Calculations on Cl incorporated on the O sublattice adjacent to an O vacancy defect in monoclinic zirconium oxide in P21/c, no. 14 (charge +2, spin 1/2, on the O site with 3 Zr at a mean 2.09 Å and the O site with 3 Zr at a mean 2.09 Å, about C1 symmetry, nucleus: Zr with 6 O at 2.03 to 2.28 Å, 3.48 Å from the atom with the most spin) with DD-PBE0 on HSE06 geometries (remark: hardly checked against measurements for such a metal; the orbital term is left out, and may be large; the isotropic part lacks core polarization) yield a ⁹¹Zr anisotropic hyperfine coupling constant b (A∥ = a + 2b) of -11.0 MHz. Calculations on Sb on Hf's site in HfZrO4 in Pc (polar orthorhombic phase, Hf and Zr in alternate (001) planes, charge 0, spin 1/2, about C1 symmetry, nucleus: Zr with 7 O at 2.05 to 2.31 Å, 3.6 Å from the atom with the most spin) with r²SCAN on HSE06 geometries (remark: this charge is never the stable one; the isotropic part lacks core polarization; in a test radical the isotropic part was over 25% off the all-electron value) yield a ⁹¹Zr anisotropic hyperfine coupling constant b (A∥ = a + 2b) of -0.27 MHz. With PBEsol on HSE06 geometries, we obtain for Sc incorporated on the Al sublattice adjacent to Zr incorporated on the Al sublattice in wurtzite aluminum nitride (charge -1, spin 1, about Cs symmetry, nucleus: Zr with 5 N at 2.09 to 2.71 Å, part of the defect and with the most spin) (remark: hardly checked against measurements for such a metal; the orbital term is left out, and may be large; the isotropic part lacks core polarization) a ⁹¹Zr anisotropic hyperfine coupling constant b (A∥ = a + 2b) of -7.07 MHz. With PBEsol on HSE06 geometries, we obtain for N on O's site next to P on Si's site in ZrSiO4 in I41/amd (charge +1, spin 1/2, about Cs symmetry, nucleus: Zr with 7 O at 2.09 to 2.30 Å and 1 N at 2.26 Å, 2.26 Å from the atom with the most spin) (remark: the isotropic part lacks core polarization) a ⁹¹Zr anisotropic hyperfine coupling constant b (A∥ = a + 2b) of 0.73 MHz.